DFT results

| Formula | Space group | System | Functional | Result |
|---|---|---|---|---|
| ZrMoS2Te2 | P-6m2 | - | HSE06 | density of states within about 0.2 eV of the Fermi level 0.380 states/eV per atom; largest spin moment on one atom 0.002 μB |
| W3MoCo2 | Fmm2, #42 | - | optB88-vdW | density of states within about 0.2 eV of the Fermi level 0.924 states/eV per atom |
| Mg2YN | R-3m | - | HSE06 | density of states within about 0.2 eV of the Fermi level 0.305 states/eV per atom; mean Fermi velocity 3.732 10⁵ m/s; shear modulus (Hill average) 23.64 GPa; Young's modulus (Hill average) 62.19 GPa; elastic constant C11 138.3 GPa; elastic constant C12 44.50 GPa |
| WIr | I41/amd, #141 | - | r2SCAN | density of states within about 0.2 eV of the Fermi level 0.748 states/eV per atom; mean Fermi velocity 5.048 10⁵ m/s; Drude plasma energy (mean over directions) 6.393 eV; Drude plasma energy (in the basal plane) 5.947 eV; Drude plasma energy (along c) 7.203 eV; resistivity times mean free path, ρλ (mean over directions) 7.136 10⁻¹⁶ Ω m² |
| Ca3AlO | Pm-3m | - | HSE06 | density of states within about 0.2 eV of the Fermi level 0.530 states/eV per atom |
| NiCuTe | F-43m, #216 | under 10 GPa pressure | LDA | density of states within about 0.2 eV of the Fermi level 0.427 states/eV per atom; mean Fermi velocity 7.081 10⁵ m/s |
| ScAu4 | I4/m | +2.4% uniaxial strain along [110] | r2SCAN | density of states within about 0.2 eV of the Fermi level 0.276 states/eV per atom; energy relative to the unstrained cell 2.962 meV/atom; uniaxial stress, positive in tension 2.250 GPa |
| NbSiAs | P4/nmm, #129 | (110) biaxial strain, ε = -2% | HSE06 | density of states within about 0.2 eV of the Fermi level 0.168 states/eV per atom; energy relative to the unstrained cell 18.22 meV/atom; mean in-plane stress, positive in tension -9.599 GPa |
| AlBNP | Pmm2, #25 | -1.2% [001] uniaxial strain | OFR2 | density of states within about 0.2 eV of the Fermi level 0.158 states/eV per atom; mean Fermi velocity 8.631 10⁵ m/s; energy relative to the unstrained cell 1.083 meV/atom; uniaxial stress, positive in tension -2.328 GPa |
| CoGe2 | Pnnm, #58 | - | LDA | density of states within about 0.2 eV of the Fermi level 0.553 states/eV per atom |
| CoGaGe | F-43m, #216 | - | LDA | density of states within about 0.2 eV of the Fermi level 0.632 states/eV per atom; mean Fermi velocity 5.980 10⁵ m/s |
| Ti3VC2Sn2 | P3m1, #156 | - | PBEsol | density of states within about 0.2 eV of the Fermi level 0.589 states/eV per atom; shear modulus (Hill average) 99.30 GPa; Young's modulus (Hill average) 244.5 GPa; elastic constant C11 274.4 GPa; elastic constant C12 87.37 GPa; elastic constant C13 89.55 GPa |